DFT-LDA predicts that Cd on the Ga site in ordered In1.5Ga0.5NAs (No. 38) (1 in 4) has an electronic density of states near the Fermi level (within about 0.4 eV) of 0.201 states/eV per atom.